Simulation summary

r²SCAN predicts that N segregants at the asymmetric 52.2° Σ75 (3 -4 0)/(2 -11 10) grain boundary in fcc Cu (energetically lowest configuration sampled, 8.34 solute atoms per square nanometre) (remark: the solute changed the boundary's structure; a lower structure may exist) has a minimum N–Cu separation of 1.85 angstrom, a mean net atomic charge of the N solutes from Bader analysis of -0.77 e and a ⟨V_Voronoi⟩ of solute N of 10.2 Å3.